DFT results

Compound, Symmetry, System, Functional, Remark, Result
Fe1 O3 Pt1, "R-3, rhombohedral", -, vdW-DF2, not the ground state, density of electronic states g(E) within roughly 0.2 eV on either side of the Fermi level 0.878 states/eV per atom; highest spin magnetic moment among all atomic sites 3.542 μ_B
C1 Hf1 N1 Ti1, "I4_1md, tetragonal", on the lattice of HfZrCN, r²SCAN+SOC, -, density of electronic states g(E) within roughly 0.2 eV on either side of the Fermi level 0.337 states/eV per atom
V2S3, R-3c, -, HISS, -, density of electronic states g(E) within roughly 0.2 eV on either side of the Fermi level 0.185 states/eV per atom
MoB, I41/amd, +2.25% shear strain between [110] and [001], PBEsol, -, density of electronic states g(E) within roughly 0.2 eV on either side of the Fermi level 0.334 states/eV per atom; strain-induced change in total energy 3.652 meV atom⁻¹; σ_shear 5.112 GPa
MgCu2Zn, Cmmm, on the lattice of MgPd2Zn, WC, -, density of electronic states g(E) within roughly 0.2 eV on either side of the Fermi level 0.294 states/eV per atom; mean Fermi speed 10.81 10⁵ m/s
Hf1 Sn2, "I4/mmm, tetragonal", -, HISS, -, density of electronic states g(E) within roughly 0.2 eV on either side of the Fermi level 0.723 states/eV per atom; mean Fermi speed 6.347 10⁵ m/s
Cu3 In2 Ni1, "P-3m1, trigonal", +2.4% biaxial strain in the (10-10) plane, PBEsol, -, density of electronic states g(E) within roughly 0.2 eV on either side of the Fermi level 0.320 states/eV per atom; mean in-plane stress σ∥ (positive = tensile) 3.207 GPa
Ag1 Au2 Sn1, "P4/mmm, tetragonal", -, WC, -, density of electronic states g(E) within roughly 0.2 eV on either side of the Fermi level 0.278 states/eV per atom; mean Fermi speed 10.03 10⁵ m/s
In1 Pd1 Pt1 Sc1, "F-43m, cubic", -2.4% biaxial strain in the (111) plane, WC, -, density of electronic states g(E) within roughly 0.2 eV on either side of the Fermi level 0.471 states/eV per atom; mean Fermi speed 6.609 10⁵ m/s
B1 Pd1, "P-3m1, trigonal", -, LDA, -, density of electronic states g(E) within roughly 0.2 eV on either side of the Fermi level 0.102 states/eV per atom
Al1 Pd5, "C2/m, monoclinic", on the lattice of Pd5Sn, r²SCAN-L, -, density of electronic states g(E) within roughly 0.2 eV on either side of the Fermi level 0.867 states/eV per atom
zirconium diantimonide, "I4/mcm, tetragonal", -, vdW-DF-C09, -, density of electronic states g(E) within roughly 0.2 eV on either side of the Fermi level 0.194 states/eV per atom